First-principles data

| Compound | Space group | Functional | Result |
|---|---|---|---|
| MgLaNi2P2 (magnesium lanthanum nickel phosphide) | P-3m1, #164 | r2SCAN | out-of-plane (c-axis) ρλ product 15.54 10⁻¹⁶ Ω m² |
| Cu2ZnSnSe3S | Cm | HSE06 | mean atomic volume 23 Å^3/atom |
| CsRb2Br3F6 | C2/m | PBEsol | effective mass of electrons 1.10 m_0 |
| BaYPt2 intermetallic | P4/mmm, #123 | PET-MAD-S 1.6 (machine-learned potential) | bulk modulus B0 67 GPa |